Formula, Space group, Method, Nearest neighbours (Fe–Se) [Å], Nearest neighbours (Mn–Se) [Å]
tetragonal MnFeSe2, P-4m2, r2SCAN+rVV10, 2.47, 2.47